{"formula": "an As dangling bond (backed by one As, one Ga and one In) near the interface of Al2O3 on As-terminated In0.5Ga0.5As(001)", "case": "1.3 Å into the In0.5Ga0.5As from interface 2, the lower As-terminated (001) face of In0.5Ga0.5As against Al2O3", "xc": "HSE06 hybrid DFT", "remark": "one site in one model; this method missed its lab check", "isotropic As-75 hyperfine coupling constant of the atom with the largest spin density, charge state 0 [MHz]": 68.4}